Computed values

DFT-PBEsol gives C4 Ta3 Ti1 in Pm$\bar{3}$m, no. 221 an enthalpy of formation of -0.8 eV/atom. PBE+D3(BJ) predicts that Hf1 Pt2 Te6 in C2/m, no. 12 has an enthalpy of formation of -0.4 eV/atom. PW91 predicts that B1 Li1 Pt3 in P6/mmm, no. 191 has an enthalpy of formation of -0.5 eV/atom. PET-OMat-S (machine-learned potential) predicts that ordered Nb$_{0.5}$Ta$_{1.5}$Pt in Pmc2$_{1}$, no. 26 has an enthalpy of formation of -0.3 eV/atom. PET-OMat-S (machine-learned potential) gives Ga4S3Se3 in P2/m (remark: doubtful: it includes the strain energy of another functional's geometry) an enthalpy of formation of -0.5 eV/atom. DFT-PBE gives Al1 Cr4 Li1 S8 in F$\bar{4}$3m, no. 216 an enthalpy of formation of -0.9 eV/atom. DFT-PBEsol gives As1 Ga3 Sb2 in Imm2, no. 44 an enthalpy of formation of -0.2 eV/atom. DFT (r2SCAN) predicts that Cd1 Cl8 Li6 in Fm$\bar{3}$m, no. 225 (remark: doubtful: it includes the strain energy of another functional's geometry) has an enthalpy of formation of -1.9 eV/atom. PET-OMat-S (machine-learned potential) gives Ga3 Ta2 in P4/m, no. 83 an enthalpy of formation of -0.1 eV/atom. DFT-PBE predicts that As1 Ga2 In4 P5 in Pm, no. 6 has an enthalpy of formation of -0.3 eV/atom. PBE+D3 predicts that K2IBr in P4/mmm has an enthalpy of formation of -1.9 eV/atom. DFT-PBEsol gives HfSn3Se8 in Pmmm an enthalpy of formation of -0.4 eV/atom. DFT (r2SCAN) gives ordered Li$_{0.8}$Na$_{0.2}$F in I4/mmm, no. 139 (remark: doubtful: it includes the strain energy of another functional's geometry) an enthalpy of formation of -3.1 eV/atom. DFT-PBEsol gives ordered PbZr$_{0.5}$Ti$_{0.5}$O$_{3}$ in Pmm2, no. 25 an enthalpy of formation of -2.5 eV/atom. DFT-PBEsol predicts that Au1 F3 Mg1 in Pm$\bar{3}$m, no. 221 has an enthalpy of formation of -2.1 eV/atom. PET-MAD-S 1.6 (machine-learned potential) predicts that ordered In$_{0.2}$Ga$_{0.8}$P$_{0.4}$Sb$_{0.6}$ in R3m, no. 160 has an enthalpy of formation of -0.3 eV/atom.